Simulation summary

At the MS-B86bl level, BaScAgS2Se (Cmcm) shows a calculated minimum vertical band gap of 1.501 eV.
According to HSE06, a (010) slab of MgHgSe<sub>2</sub> (#8) (6.4 Å thick film) has a calculated minimum vertical band gap of 2.403 eV.
At the rVV10 level, a 2D form of InAlS<sub>3</sub> (#12) (layer number N = 1) shows a calculated minimum vertical band gap of 1.718 eV.
According to HSE06, Sr<sub>2</sub>Ca<sub>2</sub>Bi<sub>2</sub>S (#139) has a calculated minimum vertical band gap of 1.196 eV and a direction-averaged hole mass m<sub>h</sub> (harmonic mean) of 0.238 m_e.
According to HSE06, a (010) slab of AgCuGeSe<sub>3</sub> (#9) (12.1 Å thick film) has a calculated minimum vertical band gap of 0.944 eV.
At the r2SCAN+D3(BJ)-ATM level, a (100) slab of LiCaBi (#62) (3.8 Å thick film) shows a calculated minimum vertical band gap of 1.250 eV.
According to HSE06@PBE, a sheet of Sn3S2Se4 (C2/m) (2 layers) has a calculated minimum vertical band gap of 1.538 eV.
According to HSE06, Pb<sub>4</sub>O<sub>2</sub>SBr<sub>2</sub> (#12) has a calculated minimum vertical band gap of 2.439 eV and a direction-averaged hole mass m<sub>h</sub> (harmonic mean) of 1.092 m_e.
At the HSE12 level, a (11-20) slab of InAl<sub>2</sub>P<sub>2</sub>Sb (#156) (6.1 Å thick film) shows a calculated minimum vertical band gap of 0.915 eV.
According to HSE06, the (110) surface of Sr3Al2Ge4 (C2/m) (3.9 Å film) has a calculated minimum vertical band gap of 0.582 eV.
At the HSE03 level, RbLiZnO<sub>2</sub> (#12) shows a calculated minimum vertical band gap of 3.577 eV and a direction-averaged hole mass m<sub>h</sub> (harmonic mean) of 1.538 m_e.
According to optB88-vdW, the (010) surface of NaLiZnSe2 (C2/m) (8.1 Å film) has a calculated minimum vertical band gap of 1.802 eV.
According to LDA, LiTlZnSe<sub>2</sub> (#12) has a calculated minimum vertical band gap of 1.468 eV.
According to HISS, a sheet of HfZrSSe3 (Cm) (3 layers) has a calculated minimum vertical band gap of 1.578 eV.
At the r2SCAN level, the (001) surface of LaSbO4 (I41/a) (5.8 Å film) shows a calculated minimum vertical band gap of 3.473 eV.
According to HSE06, a (010) slab of LiAuP<sub>2</sub> (#12) (4.8 Å thick film) has a calculated minimum vertical band gap of 2.216 eV.